Calculated properties

In the lab, CdGa2S4 (I-4) shows a band gap of 3.44 eV (298 K, direct; nature of gap disputed, absorption). defect chalcopyrite CdGa2S4 (I-4) was studied in HSE06, where its Eg^HSE06 equals 3.30 eV.
Within HSE06, ZnSnAs2P12 (Pnma) is found to have an Eg^HSE06 of 1.14 eV.
When CeSF (P4/nmm) is measured, the optical gap is 2.3 eV (tetragonal, PbFCl type, diffuse reflectance). CeSF (P4/nmm) was studied in HSE06, where its Eg^HSE06 equals 2.02 eV.